DFT results

CaInBr₃ (010) (space group Cmcm, No. 63), t_film = 13.8 Å; DFT-PBEsol; electron affinity 3.0 eV
TiAu (space group P4/mmm), Ta substituting for Ti, 1 in 16; DFT-r2SCAN; density of states within about 0.4 eV of the Fermi level 1.120 states/eV per atom
NbRu₃Ni₂Al₄ (010) (space group Amm2, No. 38), t_film = 6.3 Å; DFT-r2SCAN; density of states within about 0.2 eV of the Fermi level 0.629 states/eV per atom
IrAsTe, (010) slab, approximately 12 Å thick; HISS; ionization energy 5.6 eV
NbTi₅C₆ (010) (space group C2/m, No. 12), t_film = 9.2 Å; r2SCAN+SOC; density of states within about 0.2 eV of the Fermi level 0.362 states/eV per atom
ordered In₀.₃₇₅Al₀.₆₂₅P (space group R3m, No. 160); DFT-HSE06; calculated widest gap near the Fermi level 1.902 eV; calculated gap between filled and empty levels 1.902 eV
β-YF3-type GdF₃ (010), t_film = 7.0 Å; DFT-r2SCAN; calculated band gap 6.1 eV; vs experiment: GdF3 (Pnma): band gap 11.0 eV (film)
SrRuGe₃ (space group P6₃/mmc, No. 194); DFT-PBEsol; density of states within about 0.4 eV of the Fermi level 0.398 states/eV per atom; shear modulus (Hill average) 61.48 GPa; Young's modulus (Hill average) 153.6 GPa; elastic constant C11 190.2 GPa; elastic constant C12 81.70 GPa; elastic constant C13 45.91 GPa
Mg6GaAl (space group P4/mmm); DFT-PBEsol; density of states within about 0.4 eV of the Fermi level 0.413 states/eV per atom
Mn3Fe6PdNi2 (space group P4mm), Ge substituting for Ni (next to 8 Fe and 4 Mn), 1 in 8; BEEF-vdW (remark: doubtful: it includes the strain energy of another functional's geometry); substitution energy -0.7 eV
Ga₃SiCP₂N (space group Pm, No. 6); DFT-HSE06; calculated band gap 1.3 eV
Ti₂Rh₉Cu (space group P4/mmm, No. 123), neutral Rh-site vacancy (V_Rh) (site 1 of 4), vs. pure elements, 48 atoms/cell; DFT-PBEsol; formation energy 2.2 eV